{"compound": "(001)-oriented monoclinic ZrO2 after surface hydroxylation (7.5 × 10¹⁴ OH/cm² in bridging sites)", "system": "reacted Hf(NMe2)4 (turned into C8H26HfN4 (with H2 from the slab, on O)), θ = 0.93 nm⁻²", "method": "r2SCAN on r2SCAN+rVV10 geometries", "remark": "other products may be lower", "ΔE_vac relative to the adsorbate-free surface [eV]": -0.95}
{"compound": "α-cristobalite SiO2(101) with 4.9 single silanols per nm²", "system": "adsorbed product of the step O-WCl4* + NH3 → O-WCl3(NH2)* + HCl (earlier: WCl5 binds at O-H and loses Cl as HCl), coverage 0.61 per nm²", "method": "r2SCAN on r2SCAN+rVV10 geometries", "remark": "the product may have lower forms", "ΔE_vac relative to the adsorbate-free surface [eV]": 0.06}
{"compound": "(001)-oriented monoclinic HfO2 after surface hydroxylation (7.6 × 10¹⁴ OH/cm² in bridging sites)", "system": "reacted HfCp(NMe2)3 (turned into C11H24HfN3 (with H from the slab, on Hf and O)), θ = 0.95 nm⁻²", "method": "r2SCAN on r2SCAN+rVV10 geometries", "remark": "other products may be lower", "ΔE_vac relative to the adsorbate-free surface [eV]": -1.05}
{"compound": "p(2×2) asymmetric-dimer reconstruction of clean Ge(100)", "system": "intact adsorbed C2H4, θ = 0.78 nm⁻²", "method": "r2SCAN on r2SCAN+rVV10 geometries", "ΔE_vac relative to the adsorbate-free surface [eV]": -0.28}
{"compound": "Si(100)-(2×1), with one OH and one H on each dimer, and every OH on the same side of the row", "system": "reacted SOCl2 (split into Cl2S (with no bond to the surface) and O (on Si)), coverage 0.85 per nm²", "method": "r2SCAN on r2SCAN+rVV10 geometries", "remark": "the surface is metastable, as it has a lower form; other products may be lower", "ΔE_vac relative to the adsorbate-free surface [eV]": 0.22}
{"compound": "clean β-Si3N4(0001) surface", "system": "intact adsorbed SiF4, θ = 0.67 nm⁻²", "method": "r2SCAN on r2SCAN+rVV10 geometries", "remark": "the surface is metastable, as it has a lower form; partly dissociated, with a bond stretched by over 18%; at best metastable, as a reacted form is lower", "ΔE_vac relative to the adsorbate-free surface [eV]": 0.02}
{"compound": "pristine surface of amorphous Al2O3", "system": "intact adsorbed aniline, θ = 0.90 nm⁻²", "method": "r2SCAN on r2SCAN+rVV10 geometries", "remark": "one small patch, and a learned potential made the glass", "ΔE_vac relative to the adsorbate-free surface [eV]": -1.26}
{"compound": "OH-terminated β-Ga2O3(010) with 5.8 terminal and 5.8 bridging hydroxyls per nm²", "system": "adsorbed product of the step OH* + MeSO3H → O3SMe* + H2O, θ = 0.73 nm⁻²", "method": "r2SCAN on r2SCAN+rVV10 geometries", "remark": "the product may have lower forms", "ΔE_vac relative to the adsorbate-free surface [eV]": -0.02}
{"compound": "(100) surface of Si0.5Ge0.5 with each dimer capped by OH at silicon and H at germanium, the groups alternating sides along the row", "system": "reacted Cl2 (split into Cl (on Ge) and Cl (on Si)), θ = 0.82 nm⁻²", "method": "r2SCAN on r2SCAN+rVV10 geometries", "remark": "one random arrangement of the alloy; other products may be lower", "ΔE_vac relative to the adsorbate-free surface [eV]": 0.46}